{"compound": "NaLuO2", "space_group": "R-3m", "method": "HSE06", "average volume per atom [Å3/atom]": 13}